Simulation summary

We ran DFT (r2SCAN) on La6Mg5Al in Cmmm, No. 65 (remark: metallic, and in good metals electrons carry most of the heat) and found that its ratio of bulk to shear moduli (K/G) is 1.68, its longitudinal elastic wave velocity (v_l) is 3.83 km/s, its shear sound velocity is 2.21 km/s, its v_m is 2.45 km/s, its T_D is 233 K and its minimal lattice thermal conductivity (k_min) is 0.47 W/(m·K).

When La2Ga2Al5 in P4/mmm is calculated with DFT (r2SCAN) (remark: metallic, and in good metals electrons carry most of the heat), the ratio of bulk to shear moduli (K/G) is 1.41, the longitudinal elastic wave velocity (v_l) is 5.37 km/s, the shear sound velocity is 3.24 km/s, the v_m is 3.58 km/s, the T_D is 386 K and the minimal lattice thermal conductivity (k_min) is 0.86 W/(m·K).

When TaNb2VTe8 in R3m, No. 160 is calculated with r²SCAN+rVV10 (remark: metallic, and in good metals electrons carry most of the heat), the ratio of bulk to shear moduli (K/G) is 1.51, the longitudinal elastic wave velocity (v_l) is 2.97 km/s, the shear sound velocity is 1.76 km/s, the v_m is 1.95 km/s, the T_D is 193 K and the minimal lattice thermal conductivity (k_min) is 0.40 W/(m·K).

When Ba2Pd3AuGe4 in P-4m2, No. 115 is calculated with DFT (r2SCAN) (remark: metallic, and in good metals electrons carry most of the heat), the ratio of bulk to shear moduli (K/G) is 2.80, the longitudinal elastic wave velocity (v_l) is 3.74 km/s, the shear sound velocity is 1.84 km/s, the v_m is 2.07 km/s, the T_D is 221 K and the minimal lattice thermal conductivity (k_min) is 0.53 W/(m·K).

We ran DFT (r2SCAN) on Ba2CaMg16 in R3m (remark: metallic, and in good metals electrons carry most of the heat) and found that its ratio of bulk to shear moduli (K/G) is 1.58, its longitudinal elastic wave velocity (v_l) is 5.05 km/s, its shear sound velocity is 2.96 km/s, its v_m is 3.28 km/s, its T_D is 323 K and its minimal lattice thermal conductivity (k_min) is 0.67 W/(m·K).

When Cs2Mn(SO4)2·6H2O in P21/c is calculated with r²SCAN+U, the ratio of bulk to shear moduli (K/G) is 2.88, the longitudinal elastic wave velocity (v_l) is 3.65 km/s, the shear sound velocity is 1.78 km/s, the v_m is 2.00 km/s, the T_D is 260 K and the minimal lattice thermal conductivity (k_min) is 0.77 W/(m·K).

When CeY3S6 in P2_1/m, No. 11 is calculated with DFT (r2SCAN), the ratio of bulk to shear moduli (K/G) is 2.21, the longitudinal elastic wave velocity (v_l) is 5.35 km/s, the shear sound velocity is 2.84 km/s, the v_m is 3.17 km/s, the T_D is 328 K and the minimal lattice thermal conductivity (k_min) is 0.74 W/(m·K).

When CuInTiS4 in Imma, No. 74 is calculated with DFT (r2SCAN), the ratio of bulk to shear moduli (K/G) is 2.36, the longitudinal elastic wave velocity (v_l) is 5.56 km/s, the shear sound velocity is 2.89 km/s, the v_m is 3.24 km/s, the T_D is 359 K and the minimal lattice thermal conductivity (k_min) is 0.87 W/(m·K).

When La3ScTe4 in Cmmm, No. 65 is calculated with r²SCAN+rVV10 (remark: metallic, and in good metals electrons carry most of the heat), the ratio of bulk to shear moduli (K/G) is 2.58, the longitudinal elastic wave velocity (v_l) is 3.84 km/s, the shear sound velocity is 1.94 km/s, the v_m is 2.17 km/s, the T_D is 205 K and the minimal lattice thermal conductivity (k_min) is 0.43 W/(m·K).

We ran DFT (r2SCAN) on BaSr3Zn in Pm-3m (remark: metallic, and in good metals electrons carry most of the heat) and found that its ratio of bulk to shear moduli (K/G) is 1.48, its longitudinal elastic wave velocity (v_l) is 3.06 km/s, its shear sound velocity is 1.82 km/s, its v_m is 2.02 km/s, its T_D is 161 K and its minimal lattice thermal conductivity (k_min) is 0.27 W/(m·K).

When NiPd2Cu6 in C2/m, No. 12 is calculated with DFT (r2SCAN) (remark: metallic, and in good metals electrons carry most of the heat), the ratio of bulk to shear moduli (K/G) is 2.94, the longitudinal elastic wave velocity (v_l) is 5.01 km/s, the shear sound velocity is 2.42 km/s, the v_m is 2.73 km/s, the T_D is 353 K and the minimal lattice thermal conductivity (k_min) is 1.0 W/(m·K).

We ran DFT (r2SCAN) on TiTaP in Pnma (remark: metallic, and in good metals electrons carry most of the heat) and found that its ratio of bulk to shear moduli (K/G) is 1.81, its longitudinal elastic wave velocity (v_l) is 6.01 km/s, its shear sound velocity is 3.39 km/s, its v_m is 3.77 km/s, its T_D is 451 K and its minimal lattice thermal conductivity (k_min) is 1.2 W/(m·K).